Calculated properties

GGA-PBEsol run on V-Ag-Au compound VAg₃Au (Cmcm) (remark: not the ground state; doubtful) finished: B0 = 148 GPa
GGA-PBEsol run on YNi₂GeP (I4mm) finished: stiffness matrix element C33 = 234.5 GPa, stiffness matrix element C44 = 90.40 GPa, intraband plasma frequency ωp (isotropic average) = 4.704 eV, Drude ħω_p (ab-plane component) = 4.113 eV, free-carrier plasma energy in the c direction = 5.706 eV, direction-averaged resistivity scaling figure of merit (ρ0λ) = 12.09 10⁻¹⁶ Ω m²
GGA-PBEsol run on rhombohedral LaGaO₃ (R3̄c), under uniaxial strain of +3.6% in the [11̄00] direction (remark: without LO-TO splitting) finished: highest-frequency Γ mode without LO–TO splitting = 680 cm^-1
r2SCAN+rVV10 run on TaNbB4 (Pmmm), 1 + 1 superlattice finished: E_f = -0.73 eV per atom